transition-state theory on HSE06-D3(BJ)//r²SCAN+rVV10 gives the reaction MeOH → OMe* + H* (dissociative adsorption) on bare WO3(001) in the monoclinic phase (surface cell area 1.08 nm²) (remark: r2SCAN+rVV10 missed its lab check on barriers; the saddle may be that of another motion) a log10 k (s⁻¹) for barrier crossing from the adsorbed state, 400 °C of 3.3.

transition-state theory on RPBE//r²SCAN+rVV10 gives the reaction O-VCl3* + H2O → O-VCl2(OH)* + HCl (co-reactant's ligand exchange; following O-H* + VCl4 → O-VCl3* + HCl; the grafted V is bonded to one O and one OH of the surface) on α-cristobalite SiO2(101) surface with a single-silanol density of 4.9 nm⁻² (surface cell area 1.63 nm²) (remark: r2SCAN+rVV10 missed its lab check on barriers) a log10 k (s⁻¹) for barrier crossing from the adsorbed state, 400 °C of 8.6.

transition-state theory on HSE06-D3(BJ)//r²SCAN+rVV10 gives the reaction SiH4(g) → SiH3* + H* (dissociative adsorption; SiH3 goes to the Ge atom and H to the B atom) at the two atoms of one dimer (bare Ge and bare B) on clean Ge(001)-(2×1) surface (surface cell area 2.56 nm²) (remark: r2SCAN+rVV10 missed its lab check on barriers; a higher saddle may lie on the way; the saddle covers only a later part of the step) a log10(k/s⁻¹) from the start of the reaction path at 300 °C of 12.0, a log10(k/s⁻¹) from the start of the reaction path at 400 °C of 12.1 and a log10(k/s⁻¹) from the start of the reaction path at 500 °C of 12.1.

transition-state theory on HSE06-D3(BJ)//r²SCAN+rVV10 gives the ligand transfer F* + GaCl3 → Cl* + GaFCl2, which hands Cl to a top Hf atom (originally bonded to 6 F) on HfF4(100) (1.52 nm² cell) (remark: r2SCAN+rVV10 missed its lab check on barriers; a higher saddle may lie on the way; the products lie above the transition state) a log10 k (k in s⁻¹) at 150 °C, starting from the adsorbed state of 6.3, a log10 k (k in s⁻¹) at 250 °C, starting from the adsorbed state of 7.4 and a log10 k (k in s⁻¹) at 350 °C, starting from the adsorbed state of 8.2.

transition-state theory on rev-vdW-DF2//r²SCAN+rVV10 predicts that the reaction Si3H8(g) → SiH(SiH3)2* + H* (dissociative adsorption; SiH(SiH3)2 goes to the Ge rest atom and H to the Ge adatom) at an adatom and the nearest rest atom (bare Ge and bare Ge) on clean Ge(111)-2×2 with adatoms (1.66 nm² cell) (remark: r2SCAN+rVV10 missed its lab check on barriers) has a log10 k (s⁻¹) for barrier crossing from the adsorbed state, 300 °C of 5.8, a log10 k (s⁻¹) for barrier crossing from the adsorbed state, 400 °C of 6.8 and a log10 k (s⁻¹) for barrier crossing from the adsorbed state, 500 °C of 7.5.

transition-state theory on HSE06-D3(BJ)//r²SCAN+rVV10 gives the reaction O-H* + O-Ga(OH)2* → (O)2Ga(OH)* + H2O (condensation; following O-H* + GaMe3 → O-GaMe2* + CH4 and then O-GaMe2* + H2O → O-GaMe(OH)* + CH4 and then O-GaMe(OH)* + H2O → O-Ga(OH)2* + CH4; the grafted Ga is bonded to one O and one OH of the surface) on hydroxylated (-111) surface of monoclinic HfO2, bearing 2.3 terminal and 2.3 bridging OH groups per square nanometre (surface cell area 1.31 nm²) (remark: not checked against measurements; the products lie above the transition state) a common logarithm of the reaction rate constant over the barrier (s⁻¹) at T = 100 °C of -4.7, a common logarithm of the reaction rate constant over the barrier (s⁻¹) at T = 200 °C of -1.1, a common logarithm of the reaction rate constant over the barrier (s⁻¹) at T = 300 °C of 1.3 and a common logarithm of the reaction rate constant over the barrier (s⁻¹) at T = 400 °C of 2.9.

transition-state theory on r²SCAN+rVV10 gives the reaction N2H4 → NHNH2* + H* (dissociative adsorption) on clean ZnO(10-10) surface (wurtzite, B4) (surface cell area 1.34 nm²) (remark: this method missed its lab check on barriers; a lower path may exist) a log10 k (s⁻¹) for barrier crossing from the adsorbed state, 100 °C of 5.2, a log10 k (s⁻¹) for barrier crossing from the adsorbed state, 200 °C of 6.9, a log10 k (s⁻¹) for barrier crossing from the adsorbed state, 300 °C of 8.0 and a log10 k (s⁻¹) for barrier crossing from the adsorbed state, 400 °C of 8.8.

transition-state theory on RPBE//r²SCAN+rVV10 gives the reaction SiHCl* → SiH* + Cl* (decomposition of an adsorbed fragment; the group's Cl moves to a surface Si atom that is two bonds from its site) bridging the two atoms of one dimer (Si and Si) on otherwise clean Si0.5Ge0.5(001)-2×1, strained to the lattice of Si (−2.0%) (2.36 nm² cell) (remark: r2SCAN+rVV10 missed its lab check on barriers; may be too high, as neighbouring dimers tilt alike at a saddle; one random arrangement of the alloy) a common logarithm of the reaction rate constant over the barrier (s⁻¹) at T = 400 °C of 8.0, a common logarithm of the reaction rate constant over the barrier (s⁻¹) at T = 600 °C of 9.0, a common logarithm of the reaction rate constant over the barrier (s⁻¹) at T = 800 °C of 9.7 and a common logarithm of the reaction rate constant over the barrier (s⁻¹) at T = 1000 °C of 10.2.

transition-state theory on r²SCAN+rVV10 gives the etch step *MoF5 + *F → MoF6(g) (the Mo is an adatom, and takes F from the terrace) on Mo(110) with a terrace F coverage of 8.0 nm⁻² (surface unit cell of 1.12 nm²) (remark: not checked against measurements; a higher saddle may lie on the way; a lower path may exist; the products lie above the transition state; the saddle may be that of another motion) a log10(k [s⁻¹]) of the activated step at 25 °C of -8.6, a log10(k [s⁻¹]) of the activated step at 250 °C of 0.2 and a log10(k [s⁻¹]) of the activated step at 600 °C of 4.9.

transition-state theory on rev-vdW-DF2//r²SCAN+rVV10 gives the reaction OH* + tBuOH → OtBu* + H2O (surface group's replacement) on hydroxylated β-Ga2O3(010), with 5.8 terminal OH and 5.8 bridging OH per nm² (1.37 nm² cell) (remark: not checked against measurements; the barrier may be largely the molecule's release from another site) a log10 k (s⁻¹) for barrier crossing from the adsorbed state, 100 °C of 2.7, a log10 k (s⁻¹) for barrier crossing from the adsorbed state, 200 °C of 4.8, a log10 k (s⁻¹) for barrier crossing from the adsorbed state, 300 °C of 6.1 and a log10 k (s⁻¹) for barrier crossing from the adsorbed state, 400 °C of 7.1.

transition-state theory on ωB97M-V//r²SCAN+rVV10 predicts that the ligand transfer F* + AlCl(CH3)2 → Cl* + AlF(CH3)2, which hands Cl to a top Hf atom (originally bonded to 6 F) on amorphous HfOF2 (1.39 nm² cell) (remark: r2SCAN+rVV10 missed its lab check on barriers; a lower path may exist; one site of one small amorphous model; the barrier may be largely the molecule's release from another site; the products lie above the transition state) has a log10 k (k in s⁻¹) at 150 °C, starting from the adsorbed state of -1.0, a log10 k (k in s⁻¹) at 250 °C, starting from the adsorbed state of 1.4 and a log10 k (k in s⁻¹) at 350 °C, starting from the adsorbed state of 3.0.

transition-state theory on r²SCAN+rVV10 predicts that the reaction C2H5* + H* → C2H6(g) (recombinative desorption) at two bonded surface atoms (In-C2H5 and P-H) on otherwise clean InP(111)A-2×2 (surface cell area 1.80 nm²) (remark: this method missed its lab check on barriers; a higher saddle may lie on the way) has a common logarithm of the reaction rate constant over the barrier (s⁻¹) at T = 400 °C of 1.5, a common logarithm of the reaction rate constant over the barrier (s⁻¹) at T = 550 °C of 3.6 and a common logarithm of the reaction rate constant over the barrier (s⁻¹) at T = 700 °C of 5.1.

transition-state theory on r²SCAN+rVV10 predicts that the reaction Al(CH3)2* + H* → AlCH3* + CH4(g) (elimination from an adsorbed fragment; the group's CH3 leaves with the other site's H) at two bonded surface atoms (Ga-H and N-Al(CH3)2) on GaN (10-10) surface, otherwise clean (surface cell area 1.32 nm²) (remark: not checked against measurements; the surface rearranged as it relaxed) has a log10(k/s⁻¹) from the start of the reaction path at 700 °C of 2.5, a log10(k/s⁻¹) from the start of the reaction path at 900 °C of 4.5 and a log10(k/s⁻¹) from the start of the reaction path at 1100 °C of 5.9.

transition-state theory on rev-vdW-DF2//r²SCAN+rVV10 gives the reaction AlCl3(g) → AlCl2* + Cl* (dissociative adsorption; AlCl2 goes to the N rest atom and Cl to the In adatom) at an adatom and the nearest rest atom (bare In and bare N) on clean InN(000-1)-2×2 with In adatoms (1.30 nm² cell) (remark: r2SCAN+rVV10 missed its lab check on barriers; the saddle may be that of another motion) a log10 k (s⁻¹) for barrier crossing from the adsorbed state, 400 °C of 8.1, a log10 k (s⁻¹) for barrier crossing from the adsorbed state, 550 °C of 9.1 and a log10 k (s⁻¹) for barrier crossing from the adsorbed state, 700 °C of 9.8.

transition-state theory on r²SCAN+rVV10 predicts that the reaction AsH3(g) → AsH2* + H* (dissociative adsorption; AsH2 goes to the Ge atom and H to the P atom) at the two atoms of one dimer (bare Ge and bare P) on clean Ge(001)-(2×1) surface (surface cell area 2.56 nm²) (remark: this method missed its lab check on barriers; the adsorbed state is at another site) has a log10 k (s⁻¹) for barrier crossing from the adsorbed state, 300 °C of 5.6, a log10 k (s⁻¹) for barrier crossing from the adsorbed state, 400 °C of 6.7 and a log10 k (s⁻¹) for barrier crossing from the adsorbed state, 500 °C of 7.5.

transition-state theory on HSE06-D3(BJ)//r²SCAN+rVV10 predicts that the reaction AlMe2* → AlMe* + Me* (further dissociation; following AlMe3 → AlMe2* + Me*; the grafted Al is bonded to two Si of the surface) on clean Si(100) with a buckled-dimer p(2×2) reconstruction (1.18 nm² surface cell) (remark: not checked against measurements) has a decadic logarithm of the unimolecular rate constant in s⁻¹ for barrier crossing at 100 °C of 6.1, a decadic logarithm of the unimolecular rate constant in s⁻¹ for barrier crossing at 200 °C of 7.6, a decadic logarithm of the unimolecular rate constant in s⁻¹ for barrier crossing at 300 °C of 8.5 and a decadic logarithm of the unimolecular rate constant in s⁻¹ for barrier crossing at 400 °C of 9.1.